DFT results

- SiBrCl<sub>2</sub>(ads) on HfSi(210) (Si-term., b < c < a): rev-vdW-DF2 (remark: some starts fell apart, so it may be short-lived) shortest bond from adsorbate Cl to surface Hf 2.62 Å, shortest bond from adsorbate Si to surface Hf 2.62 Å, shortest bond from adsorbate Br to surface Hf 2.81 Å, longest Cl-Si bond length within the adsorbate 2.31 Å, Si-Br bond length within the adsorbate 2.50 Å